Computed values

| Compound | Symmetry | System | Functional | Remark | Electron band mass [m_e] |
|---|---|---|---|---|---|
| C₃I₃N₃ | R3̄c, rhombohedral | - | HSE06+D3(BJ) | doubtful | 1.13 |
| Mg₂Zn₄SSe₅ | Cm, monoclinic | - | r2SCAN meta-GGA | - | 0.17 |
| Be₂Mg₃Se₂Te₃ | R3m, rhombohedral | on the lattice of Be2Cd3Se2Te3 | r2SCAN meta-GGA | - | 0.24 |
| Ge2H12B2N2 | P21/c | at 3 GPa | DFT-LDA | - | 0.56 |